First-principles data

When Ge2SbGaTe5 (P3m1) (+1% biaxial strain in the (0001) plane) is calculated with rev-vdW-DF2, the E(ε) − E(0) is 0.944 meV atom⁻¹ and the average in-plane stress (tensile positive) is 0.680 GPa.
When ordered Ba0.5Sr0.5TaO3 (Amm2) is calculated with MACE-MPA-0 (machine-learned potential), the formation energy is -2.81 eV atom⁻¹.
We ran PET-OMat-S (machine-learned potential) on ordered Cd0.25Zn0.75S0.75Se0.25 (R3m) (-1.5% uniaxial strain along [0001], other dimensions held) and found that its E(ε) − E(0) is 1.776 meV atom⁻¹ and its axial stress under uniaxial loading (tensile positive) is -1.694 GPa.
When NaLaHf2O6 (P4/mmm) is calculated with MACE-MPA-0 (machine-learned potential) (remark: without LO-TO splitting), the top zone-centre optical mode is 789 cm⁻¹.
When ordered Ta0.5Nb0.5P (Imm2) (+3% uniaxial strain along [010]) is calculated with r2SCAN, the a-axis lattice constant is 3.289 Å, the length of lattice vector b is 3.436 Å, the c lattice constant is 11.34 Å, the calculated density is 8.703 g/cc, the ⟨dNN⟩ is 2.537 Å and the shortest P–neighbor distance in the first coordination shell is 2.526 Å.
We ran PBEsol+D3(BJ) on SrGaAl2Si (P-3m1) (+2% uniaxial strain along [1-100]) and found that its mean atomic volume is 22.2 Å^3/atom.
When ordered InSe0.5S0.5 (P-1) is calculated with MACE-MPA-0+D3(BJ) (machine-learned potential), the formation energy is -0.55 eV atom⁻¹.
We ran PBE+D3(BJ) on TiS2 (P-3m1) (+2.4% biaxial strain in the (0001) plane, other dimensions held) (remark: without LO-TO splitting) and found that its top zone-centre optical mode is 359 cm⁻¹.